Computed values

| formula | space group | case | method | remark | transition level above valence band (+1/0) [eV] | transition level below conduction band (+1/0) [eV] |
|---|---|---|---|---|---|---|
| wurtzite GaN | P63mc | interstitial H next to interstitial N, net spin 1 μB at charge +1 and 0 μB at charge 0 | HISS | this method missed its lab check | 2.11 | 1.95 |